Computed values

| crystal | space group | system | method | remark | result |
|---|---|---|---|---|---|
| Hf₃ZrCN₃ | I4mm | neutral vacant carbon site (VC), supercell size: 32 atoms, reference: pure elements | PBE | - | formation energy 2.0 eV |
| TiWRuCu | P4mm | (110) facet, 4.4 Å thick film | r2SCAN | doubtful: it includes the strain energy of another functional's geometry | surface energy 2.0 J m-2 |
| AlIn₂Ga₅As₈ | I-4m2 | - | PBEsol | - | mixing enthalpy with respect to P-43m InGa₃As₄ and P-43m Al₃InAs₄ 1.093 meV/atom |
| CdHgS2 | Pmn21 | (100) surface, 6.3 Å film | HSE06@PBE | - | calculated Eg 2.5 eV |
| PtPdSi | F-43m | silver-on-palladium substitution (AgPd), 1 of 8 replaced | TPSS | doubtful | density of states within about 0.4 eV of the Fermi energy 0.408 states/eV per atom |
| Bi2SbGaTe6 | Cm | sheet, 2 layers | LDA | - | electron affinity (EA) 4.9 eV |
| YSc₂InN₄ | I-4m2 | - | PET-OMAD-S (machine-learned potential) | - | volume per atom 12 Å3/atom |
| 3C-SiC | F-43m | P substituting for C, 1 in 16 | PBEsol | doubtful | total magnetization of the cell 0.326 μB; largest atomic spin magnetic moment 0.003 μB |
| MgZn4O5 | Cm | N substituting for O (site 5 of 5), 6.67% N | optB88-vdW+U | - | total magnetization of the cell 1 μB; largest atomic spin magnetic moment 0.369 μB |
| CoPdGe | P4/nmm | (100) facet, 3.6 Å thick film | r2SCAN | doubtful: it includes the strain energy of another functional's geometry | surface energy 1.4 J m-2 |
| InAlO₃ | R3c | - | r2SCANh | - | calculated Eg 4.0 eV |
| GaTe | R3m | ultrathin sheet, thickness of 3 layers | r2SCAN+D3(BJ) | doubtful: it includes the strain energy of another functional's geometry | cleavage energy Ecl 0.2 J m-2 |
| Al3InN4 | Pmmm | - | WC | - | volume per atom 10 Å3/atom |
| Li6SbBi | R-3m | under -0.5% of biaxial strain in the (0001) plane ({111} on the underlying cubic axes) | PBEsol | - | length of lattice vector a 4.621 Å; length of lattice vector c 22.84 Å |
| Ge₂Si₇C | Cm | neutral vacant germanium site (VGe) (next to 2 Ge and 2 Si), supercell size: 30 atoms, reference: pure elements | PBE | doubtful: it includes the strain energy of another functional's geometry | formation energy 1.3 eV |
| argutite (GeO₂) | - | gallium-on-germanium substitution (GaGe), 1 of 8 replaced | PBEsol | - | length of lattice vector a 4.445 Å; length of lattice vector c 2.897 Å; average distance from the dopant site to its 6 nearest neighbors 1.952 Å; change in cell volume per atom 1.243 % |